Simulation summary

compound & space group & system & functional & remark & result \\
\hline
ordered Ta$_{0.5}$Nb$_{1.5}$S$_5$ & P1 & - & DFT (PBEsol) & doubtful: the gap is so narrow that the bands may be inverted & directional harmonic mean hole mass ⟨1/m$_h$*⟩⁻¹ 0.708 m_e \\
Pb$_6$Se$_5$Te & P-3m1 & - & DFT (PBEsol) & doubtful: the gap is so narrow that the bands may be inverted & directional harmonic mean hole mass ⟨1/m$_h$*⟩⁻¹ 0.099 m_e \\
Sr$_2$TaNbO$_7$ & Amm2 & - & r2SCAN meta-GGA & doubtful & directional harmonic mean hole mass ⟨1/m$_h$*⟩⁻¹ 2.812 m_e \\
ordered Mg$_{0.75}$Hg$_{0.25}$Se & P-43m & - & WC & - & directional harmonic mean hole mass ⟨1/m$_h$*⟩⁻¹ 0.362 m_e; modulus of rigidity (Hill average) 12.81 GPa; E$_{Hill}$ 35.39 GPa; elastic modulus C$_{11}$ 59.12 GPa; elastic modulus C$_{12}$ 44.90 GPa; elastic modulus C$_{44}$ 18.99 GPa \\
In$_2$TaNbO$_8$ & P2 & - & HSE06 hybrid DFT & - & directional harmonic mean hole mass ⟨1/m$_h$*⟩⁻¹ 1.874 m_e; mixing enthalpy with respect to P2/c InTaO$_4$ and P2/c InNbO$_4$ -0.053 meV atom⁻¹ \\
ordered Al$_{1.5}$Ga$_{0.5}$S$_3$ & Cm & - & vdW-DF2 & - & directional harmonic mean hole mass ⟨1/m$_h$*⟩⁻¹ 0.802 m_e; mixing enthalpy with respect to I41md Ga$_2$S$_3$ and I41md Al$_2$S$_3$ 1.462 meV atom⁻¹ \\
Zr3Pd3GeSi2 & Imm2 & - & DFT (PBEsol) & - & directional harmonic mean hole mass ⟨1/m$_h$*⟩⁻¹ 0.575 m_e; median optical transition energy E$_{med}$ 2.921 eV \\
LuAlF$_6$ & Fm-3m & - & DFT (PBEsol) & doubtful & directional harmonic mean hole mass ⟨1/m$_h$*⟩⁻¹ 5.753 m_e \\
KSr$_2$BiO$_5$ & Immm & - & DFT (PBEsol) & doubtful & directional harmonic mean hole mass ⟨1/m$_h$*⟩⁻¹ 2.355 m_e \\
Hf2N2Se & P63/mmc & - & r2SCAN+D3(BJ)-ATM & - & directional harmonic mean hole mass ⟨1/m$_h$*⟩⁻¹ 0.421 m_e \\
MgCd$_4$S$_3$Te$_2$ & I-4m2 & - & r2SCAN meta-GGA & doubtful & directional harmonic mean hole mass ⟨1/m$_h$*⟩⁻¹ 0.393 m_e \\
Cs$_4$CuAg$_3$O$_4$ & Fmm2 & - & DFT (PBEsol) & doubtful & directional harmonic mean hole mass ⟨1/m$_h$*⟩⁻¹ 3.153 m_e \\
Sn$_2$PtS$_4$Se$_2$ & Cm & 2D sheet, 2 layers & GLLB-SC & - & directional harmonic mean hole mass ⟨1/m$_h$*⟩⁻¹ 0.443 m_e \\
CoCl$_3$ & C2/m & 2D sheet, 1 layer & GLLB-SC & - & directional harmonic mean hole mass ⟨1/m$_h$*⟩⁻¹ 4.381 m_e \\
K$_2$NiTe$_2$ & C2/m & - & r2SCAN meta-GGA & - & directional harmonic mean hole mass ⟨1/m$_h$*⟩⁻¹ 2.353 m_e; modulus of rigidity (Hill average) 9.88 GPa; E$_{Hill}$ 26.31 GPa; isotropic Poisson ratio (VRH) 0.332; longitudinal wave velocity of the polycrystalline aggregate 3.072 km s⁻¹; transverse elastic wave velocity in the polycrystal 1.541 km s⁻¹ \\
PdTeO$_3$ & P2$_1$/m & - & r2SCAN meta-GGA & - & directional harmonic mean hole mass ⟨1/m$_h$*⟩⁻¹ 1.554 m_e \\